an extra Au atom in amorphous W39Si23N38, relaxed from the largest voids, mean over sites by r2SCAN (remark: this method missed its lab check; a learned potential made the glass; the glass settled further at some sites; single hops understate the barrier to diffusion) → barrier of the easiest single hop 2.29 eV, solution energy at the easiest hop's saddle (against bulk Au) 3.04 eV
interstitial Nb in amorphous TiB₂, inserted into the largest voids, then relaxed, average over sites by PBEsol on r2SCAN geometries (remark: the same calculation in r2SCAN missed its lab check; a learned potential made the glass; the glass settled further at some sites; single hops understate the barrier to diffusion) → barrier of the easiest single hop 2.85 eV
interstitial Pt in amorphous Ir₄₅Ta₅₅, inserted into the largest voids, then relaxed, average over sites by RPBE on r2SCAN geometries (remark: the same calculation in r2SCAN missed its lab check; a learned potential made the glass; single hops understate the barrier to diffusion) → barrier of the easiest single hop 1.32 eV
interstitial Pt in amorphous ZrB₂, inserted into the largest voids, then relaxed, average over sites by PBEsol on r2SCAN geometries (remark: the same calculation in r2SCAN missed its lab check; a learned potential made the glass; single hops understate the barrier to diffusion) → barrier of the easiest single hop 2.33 eV, solution energy at the easiest hop's saddle (against bulk Pt) 1.40 eV
interstitial Au in amorphous ZrB₂, inserted into the largest voids, then relaxed, average over sites by r2SCAN (remark: this method missed its lab check; a learned potential made the glass; some hops end in hardly any well; single hops understate the barrier to diffusion) → barrier of the easiest single hop 2.19 eV, solution energy at the easiest hop's saddle (against bulk Au) 3.09 eV
interstitial Ga in amorphous Ta₅₀Si₂₀N₃₀, inserted into the largest voids, then relaxed, average over sites by RPBE on r2SCAN geometries (remark: the same calculation in r2SCAN missed its lab check; a learned potential made the glass; single hops understate the barrier to diffusion) → barrier of the easiest single hop 1.21 eV, solution energy at the easiest hop's saddle (against bulk Ga) 2.14 eV
interstitial Pt in amorphous Ta₅₀C₂₅N₂₅, inserted into the largest voids, then relaxed, average over sites by RPBE on r2SCAN geometries (remark: the same calculation in r2SCAN missed its lab check; a learned potential made the glass; other atoms move most in some hops; the glass settled further at some sites; single hops understate the barrier to diffusion) → barrier of the easiest single hop 1.57 eV
interstitial Zn in amorphous Ru₇₀Ta₃₀, inserted into the largest voids, then relaxed, average over sites by PBEsol on r2SCAN geometries (remark: the same calculation in r2SCAN missed its lab check; a learned potential made the glass; some hops end in hardly any well; other atoms move most in some hops; single hops understate the barrier to diffusion) → barrier of the easiest single hop 1.44 eV